[RPA+rSE@PBEsol//r2SCAN+rVV10] MeNH2 adsorbed on α-cristobalite SiO2(101) with 4.9 single silanols per nm², undissociated, 0.61 molecules/nm² (remark: the same calculation in CCSD(T)-corrected RPA+rSE missed its lab check): adsorption energy (negative if bound) = -0.83 eV
[rev-vdW-DF2] H2O on the (110) surface of tungsten (remark: this method missed its lab check): adsorption energy E_ads (negative = bound) = -0.72 eV
[r2SCAN+rVV10] AlCl3 on the fluorinated anatase TiO2(101) surface, terminal F 5.2 nm⁻², bridging F 5.2 nm⁻², undissociated, 0.86 molecules/nm² (remark: not checked against measurements; counts from the monomer, though the vapour can be largely dimers): adsorption energy (negative if bound) = -1.00 eV
[ωB97M-V//r2SCAN+rVV10] CoCp(CO)2 adsorbed on Si(100)-(2×1), with one H on each dimer atom, undissociated, 0.85 molecules/nm² (remark: not checked against measurements): adsorption energy (negative if bound) = -0.50 eV
[RPBE-D3//r2SCAN+rVV10] Hf(MeCp)2Me(OMe) adsorbed on β-Si3N4(0001) with 6.0 NH2 and 6.0 NH per nm², undissociated, 0.67 molecules/nm² (remark: not checked against measurements): adsorption energy (negative if bound) = -0.81 eV
[RPBE//rev-vdW-DF2] SiF4 adsorbed on Mo(110) precovered with 14.3 Si per nm², 1.12 nm² cell (remark: the same calculation in rev-vdW-DF2 missed its lab check on clean surfaces): adsorption energy E_ads (negative = bound) = 0.09 eV, coverage-induced change in adsorption energy from the clean surface (positive if weaker) = -0.04 eV
[RPBE//rev-vdW-DF2] HMe-amd adsorbed on Ni(111), HMe-amd: N,N'-dimethylacetamidine (remark: the same calculation in rev-vdW-DF2 missed its lab check): adsorption energy E_ads (negative = bound) = 0.19 eV, formation energy referenced to gas-phase CH4, NH3 and H2 = 5.51 eV
[r2SCAN+rVV10] SiCl4 adsorbate on a clean amorphous HfO2 substrate, undissociated, 0.84 molecules/nm² (remark: not checked against measurements; one small patch, and a learned potential made the glass; at best metastable, as a reacted form is lower in r2SCAN+rVV10): adsorption energy (negative if bound) = -1.58 eV